CuGaSn in R-3m by PBEsol => DOS near E_F (about ±0.2 eV) 0.368 states/eV per atom
NbMn8Ru3 in P3m1, neutral Ru vacancy (next to 12 Mn, 3 Nb and 1 Ru), 36-atom cell by r2SCAN => average outward displacement of the defect's nearest neighbors -0.007 Å, displacement d_max of the most displaced host atom 0.067 Å
CoPd2 in C2/m, (100) surface, 14.5 Å film by HSE06 => DOS near E_F (about ±0.2 eV) 0.294 states/eV per atom, degree of spin polarisation around E_F -30.05 %, largest on-site spin moment 2.501 Bohr magnetons
ScTe (110) surface in P4/nmm, thickness t = 8.4 Å by r2SCAN => DOS near E_F (about ±0.2 eV) 0.491 states/eV per atom
CdS3Zn2 (100) surface in Imm2, thickness t = 7.7 Å by HSE06 => theoretical VBM–CBM gap 3.19 eV
CPZr3 (100) surface in Cmcm, thickness t = 5.2 Å by r2SCAN => mean distance to the closest neighbouring atom 2.320 Å, slab thickness d between the centres of the outermost atoms 3.673 Å, shortest interatomic contact 2.229 Å
GaIn3P2Sb2 in P3m1, Sn substitutional on In (Sn_In) (next to 3 P and 1 Sb), 16.7% Sn-doped by BLYP => theoretical ε(lowest unoccupied) − ε(highest occupied) 0.000 eV
C6Hf5Nb4 in P1 by PET-OMAD-S (machine-learned potential) => bulk elastic modulus 179 GPa
Ta2Rh3 in Fdd2, (100) surface, 9.4 Å film by PBEsol => surface energy γ 2.66 J/m2
RhGaSe3 in P21/m, sheet, 3 layers by rVV10 (remark: doubtful: differences from other cells or methods may come from unequal k-meshes, smearings or other settings) => cleaving energy 0.41 J/m2
Bi5La6Sb in C2/m, As substitutional on Bi (As_Bi) (site 1 of 3), 1 out of 15 by r2SCAN => unit cell dimension a 8.110 Å, b 14.05 Å, c-axis lattice parameter 8.107 Å, average nearest-neighbor distance at the 6-coordinate dopant site 3.200 Å, relative change in volume per atom -1.075 %
CGe3Si3Sn in Amm2 by PBEsol => ΔH_f 0.37 eV/atom